Calculated properties

Crystal & Symmetry & Functional & Result \\
\hline
Ti$_{2}$MgCaO$_{6}$ & R3 & r2SCAN + SOC & SOC-induced valence-band spin splitting 5 meV; CB spin splitting 5 meV \\
OsFe$_{2}$Br$_{8}$ & C2/m & r2SCAN+U+rVV10 & volume per atom 29.2 Å³ per atom \\
MoB$_{2}$O$_{6}$ & C2 & r2SCAN meta-GGA & formation energy from the elements -2.26 eV/atom \\
GaCoLa$_{4}$ & C2/c & r2SCAN meta-GGA & average spin moment m$_{s}$ per Co site including the moments it induces 0.76 μB \\
InPt$_{2}$Mg$_{4}$Si & P$\bar{6}$m2 & r2SCAN meta-GGA & Im ε$_{inter}$ at ħω = 0.5 eV 9.9; Im ε$_{inter}$ at ħω = 0.75 eV 32; Im ε$_{inter}$ at ħω = 1 eV 17; Im ε$_{inter}$ at ħω = 1.25 eV 13; Im ε$_{inter}$ at ħω = 1.5 eV 16; Im ε$_{inter}$ at ħω = 2 eV 18 \\
PbNa$_{2}$P$_{2}$O$_{7}$ & P$\bar{1}$ & r2SCAN shifted to the HSE06 gap + SOC & refractive index (589 nm, 23° from c) 1.69; index of refraction at 589 nm along a principal axis tilted 29° from a 1.70; n(589 nm) at 44° from the b axis 1.71 \\
(H5O2)2(SeO4) & P-421c & r2SCAN+rVV10 & electron effective mass in the ab plane 0.65 m0; c-axis electron effective mass 0.74 m0 \\
gamma-molybdenum monocarbide & P$\bar{6}$m2 & r2SCAN meta-GGA & Re ε$_{r}$ at 633 nm wavelength 21; imaginary permittivity ε″ at 633 nm 15 \\